Calculated properties

Task: estimate the r2SCAN with semicore states result for an O atom (bonded to 2 In, 1 Ga and 1 Zn at 1.82 to 2.30 Å) in a-In–Ga–Zn–O with cation ratio In:Ga:Zn = 4:1:1 (pristine structure from quench run 6) (remark: such values missed their lab check; a learned potential made the glass).
Answer: ¹⁷O C_Q -1.86 MHz

Task: estimate the LAK on r2SCAN geometries result for an In atom (bonded to 5 O; 2.55 Å from the defect) at interstitial H (charge -1; as a hydroxyl; nearest metals Ga at 2.4 Å, In at 2.4 Å, In at 2.5 Å, In at 2.7 Å and In at 3.5 Å) in amorphous In-Ga oxide (In:Ga = 3:1) (remark: such values missed their lab check, which had only other elements; a learned potential made the glass; metals trap two of the electrons, and in HSE06 such forms are almost never as stable as charge +1; includes a lasting rearrangement of the glass).
Answer: C_Q(¹¹⁵In) -131 MHz

Task: estimate the PBEsol result for the band of the bend of OH bonded to Ga and In (the higher in wavenumber of 2 such; one mode per cell) at the reacting site before the step O-MoO2Cl* + H2O → O-MoO2(OH)* + HCl (earlier: MoO2Cl2 binds at O-H and loses Cl as HCl) on amorphous InGaZnO4 with 6.9 OH/nm² (lateral cell size 1.2 nm²) (remark: such values missed their lab check in r2SCAN+rVV10; one small patch, and a learned potential made the glass).
Answer: harmonic wavenumber 1123 1/cm

Task: estimate the RPBE result for Ru diffusion along the Σ9 (221)[1-10] symmetric tilt grain boundary in fcc Ir (remark: the same calculation in r2SCAN missed its lab check).
Answer: energy penalty for substitutional occupancy by Ru relative to its most stable state there 0.00 eV and ΔE(Ru_Ir–V_Ir) vs. the lowest-energy Ru configuration there 1.31 eV

Task: estimate the r2SCAN+rVV10 result for a polar o-phase (Pca21) ZrO2 (011) film with 8 layers of metal ions and vacuum on both sides (c-axis polarization, NH-for-O substitution on both sides of the slab (3 per side, cell area 38 Å²)) (remark: not checked against measurements; includes the effect of the field from its faces' net charge).
Answer: magnitude of the excess shear force per unit length per face along the 5.27 Å cell edge 0.42 N/m

Q: What does r2SCAN give for a complex of zinc-site aluminum and tellurium-site phosphorus in zinc-blende ZnTe (charge 0, C3v symmetry, atom: the defect's P, with 1 Al and 3 Zn as neighbours) (remark: the defect has a further local mode, which wasn't calculated; further local modes may be missing)?
A: The highest single-atom vibrational wavenumber with all other atoms frozen is 319 1/cm, the middle principal Einstein frequency of the atom with the rest of the lattice held fixed is 296 1/cm and the lowest principal Einstein frequency of the atom with the rest of the lattice held fixed is 296 1/cm.

Task: estimate the RPBE//rev-vdW-DF2 result for the reaction Si3H8* → SiH3SiH2* + SiH3* on Si-terminated PtSi(011) (axes b < a < c) precovered with 3.8 CH2CHCH2 per nm² (simulation cell of 1.58 nm² in the surface plane) (remark: the layer rearranges into a higher form than its reference, and a lower one may exist; a lower path, on which other bonds change too, may exist; the clean surface was searched harder than the layer).
Answer: transition-state energy relative to that on the clean surface, both referenced to the gas phase 1.95 eV

Task: estimate the PBEsol result for the band of the bend of CH bonded to two C and two Mo (mixed with the C-C stretch of CH bonded to two C and two Mo; the 5th highest in wavenumber of 7 such; 2 modes per cell) at the reacting site after the step RuCp2 → Ru(C5H5)* + C5H5* on bare Mo(110) (1.1 nm² cell) (remark: not checked against measurements; the product may have lower forms).
Answer: out-of-plane IR intensity per cell 0.4 km/mol

Task: estimate the ωB97X-D3(BJ) result for gaseous VEt3(OH) (name: triethyl(hydroxo)vanadium).
Answer: largest ∠C–V–O 117 deg

Q: What does r2SCAN give for Y on Bi's site in Aurivillius-phase SrBi2Ta2O9 [Cmc21]?
A: The yttrium Bader net charge at a total defect charge of +4 is 2.29 e and the yttrium Bader net charge at a total defect charge of 0 is 2.28 e.

Q: What does LAK on r2SCAN geometries give for an O atom (bonded to 2 In and 1 Ga; 3.26 Å from the defect) at an O vacancy with one H 5.5 Å away (charge +1; as H on metal; the missing O was bonded to 1 In and 2 Ga; the metals nearest to the vacant site are Ga at 1.8 Å, Ga at 2.1 Å, In at 2.3 Å, Ga at 2.8 Å and Ga at 3.3 Å) in a-In–Ga–Zn–O with cation ratio In:Ga:Zn = 2:3:1 (remark: such values missed their lab check; a learned potential made the glass)?
A: The ¹⁷O C_Q is 5.18 MHz.

Q: What does PBE0-D3(BJ)//ωB97X-D3(BJ) give for the gas-phase dissociative ionization e⁻ + Hf(iPr)(NMe2)3 → Hf(NMe2)3⁺ + iPr + 2 e⁻ (remark: not checked against measurements)?
A: The thermochemical reaction threshold ΔE(0 K) is 8.14 eV.

Q: What does HISS give for interstitial H near the interface of HfO2 on GaAs(110) (1.9 Å into the GaAs from interface 2, the lower (110) face of GaAs against HfO2, bonded to 1 As + 1 Ga at charge +1, bonded to 1 Ga at charge -1, Fermi level at the VBM of GaAs, against H2 molecules) (remark: one site in one model; includes a wider rearrangement of the stack; not converged with the cell's size; not checked against measurements)?
A: The formation energy, charge state -1 is 2.08 eV.

Task: estimate the HISS result for a complex of oxygen-site nitrogen and a gallium vacancy defect in beta-gallium sesquioxide [#12] (4 O around the Ga site (mean 1.84 Å) and 3 Ga around the O site (mean 1.87 Å), M = 0 μ_B for charge +2, 1 μ_B for charge +1) (remark: one charge is never the lowest (negative U); the same atoms are lower as another defect; it has rearranged away from the named sites).
Answer: mass-weighted structural difference ΔQ = (Σ m_i ΔR_i²)^½ between charge states +2 and +1 2.90 amu^½ Å and largest atomic displacement between the +2 and +1 charge states 0.19 Å

Task: estimate the ωB97M-V/SMD//B3LYP-D4 result for the second TS in the aqueous Si-O bond-breaking reaction between H3PO4 and the Si(OH)3-OSiH3 cluster model of SiO2 (no further explicit waters, etchant at 1 mol/L, associative path; at this point: Si-O breaks).
Answer: Wiberg bond index (WBI) for the Si-O bond to the departing group 0.18, IAO partial charge of the central Si 1.92 e and leaving O atom charge (IAO) -0.85 e

Task: estimate the r2SCAN with half a core hole result for an O atom (neighbours Ga at 1.87 Å (which has 4 O), Zn at 1.90 Å (3 O), Zn at 2.00 Å (4 O), Zn at 2.38 Å (4 O)) in amorphous In-Ga-Zn oxide (In:Ga:Zn = 1:1:2) (defect-free, quenched sample 5, 1 eV broadening, energy scale calibrated to ZnO's measured peak) (remark: not checked against measurements; a learned potential made the glass).
Answer: O K-edge absorption cross section at the 1st of 2 peaks 1.60 Mb and O K-edge XAS peak cross-section (peak 2 of 2) 0.50 Mb

Q: What does HSE06 give for aluminum-site lead in Al7N8Sc [#8] (ordered-alloy cell, site 2a, N coordination number 4, mean interatomic distance to these N atoms 1.91 Å) (remark: this method missed its lab check)?
A: The most positive thermodynamically stable charge state is 1 e.

Q: What does harmonic transition-state theory on RPBE//rev-vdW-DF2 give for the loss of one H atom from adsorbed CH3C(CH)(CH2)NH2 to the Pt(111) surface, leaving CH3C(C)(CH2)NH2* and H*?
A: The log₁₀ of the forward rate constant k_f (s⁻¹) at 200 °C is 6.0, the log₁₀ of the forward rate constant k_f (s⁻¹) at 300 °C is 7.3, the log₁₀ of the forward rate constant k_f (s⁻¹) at 400 °C is 8.3 and the 300 °C reverse rate constant per site at unit coverages, log10(k/s⁻¹) is 6.5.

Task: estimate the one-shot HSE06 on r2SCAN+rVV10 orbitals and geometries result for a t-HfO2 (101) slab in vacuum (P42/nmc, 6 cation layers) (indexed on a 3.6 × 3.6 × 5.2 Å cell, with 2 H2O taken up on each face, doped with 1 Al for Hf and 1 interstitial H per 45 Å² cell, dopants in the middle layers) (remark: not checked against measurements; the doped film is only metastable).
Answer: solution energy E_sol of Al from corundum and H2O, with release of monoclinic HfO2 0.856 eV per Al

Task: estimate the PBEsol on HSE06 geometries result for Ni on C's site in C [Fd-3m] (charge +1, spin 1/2, about C2v symmetry, nucleus: Ni with 4 C at 1.75 to 1.78 Å, part of the defect and with the most spin) (remark: not checked against measurements).
Answer: ⁶¹Ni quadrupole coupling constant -59.5 MHz

Task: estimate the ωB97M-V/SMD//B3LYP-D4 result for NH3-assisted hydrolysis of the Ge–Ge bond in the germanium cluster model Ge(OH)3-GeH3 in aqueous solution (3 additional explicit water molecules, 1 M etchant, associative mechanism) (remark: this method missed its lab check; ωB97M-V's barriers for Ge and SiGe are far above those from measured etch rates).
Answer: gas-phase electronic contribution to the activation free energy at 25 °C 50.5 kJ mol⁻¹, contribution of implicit solvation to the free energy of activation at 25 °C 7.8 kJ mol⁻¹, ZPE contribution to ΔG‡ at 25 °C -3.4 kJ mol⁻¹, thermal enthalpy term ΔH‡_therm of the Gibbs energy of activation at 25 °C -2.8 kJ mol⁻¹ and contribution of the entropy of activation to ΔG‡ at 25 °C (−TΔS‡) 60.0 kJ mol⁻¹

Q: What does RPBE on rescaled r2SCAN geometries give for an added oxygen atom in amorphous Ta50Si20N30 (mean over sampled cells, zero-point vibrations neglected) (remark: not checked against measurements; a most stable site has a host atom moved to another place, and a lower one may have been missed; the glass itself settled at a site, which makes this unsure; a site's energy may be too low, if the glass itself settled; for H in metallic glasses such barriers are mostly above the measured ones; a learned potential made the glass)?
A: The diffusion activation energy E_D is 2.30 eV.

Task: estimate the transition-state theory on rev-vdW-DF2//r2SCAN+rVV10 result for the etch step (*N)2(*NH)SiH + HF(g) → (*N)2SiHF···*NH2 (HF adding across the Si-N back bond (to *NH)) on β-Si3N4(0001) with NH2 and NH coverages of 6.0 and 6.0 nm⁻² (periodic slab with a lateral area of 1.50 nm²) (remark: r2SCAN+rVV10 missed its lab check on barriers; a higher saddle may lie on the way).
Answer: log10 k (k in s⁻¹, reaction from the adsorbed state, 25 °C) -7.6 and log10 k (k in s⁻¹, reaction from the adsorbed state, 250 °C) 1.2

Q: What does HISS give for a (V_S + 2H) defect near the interface of amorphous HfO2 with a MoS2 monolayer (distance to interface 1 = 1.5 Å, in 1L-MoS2) (remark: one site in one model; a nearby site is lower; a lower state of another sort isn't counted; a broken-symmetry spin state; its depth differs with its charge; not checked against measurements)?
A: The E_bind(2 H) referenced to free atoms, positive for binding, q = -1 for both initial and final states is 5.33 eV.